{"formula": "In3B2NAs4", "sg": "Imm2", "xc": "r2SCAN", "average volume per atom [Å³/atom]": 19.6}
{"formula": "Mg4IrPtAl2", "sg": "P-6m2", "case": "(0001) plane strained biaxially by +2%, remaining dimensions unchanged", "xc": "r2SCAN+rVV10", "electronic density of states near the Fermi level (within about 0.2 eV) [states/eV per atom]": 0.474}
{"formula": "CsRbReO4", "sg": "I-4", "xc": "r2SCAN+rVV10", "net magnetic moment μ [μB per atom]": 0.14}
{"formula": "Zr2CoNi3Ge3", "sg": "Amm2", "case": "under biaxial strain of +1% in the (001) plane", "xc": "PBEsol", "average volume per atom [Å³/atom]": 14.1}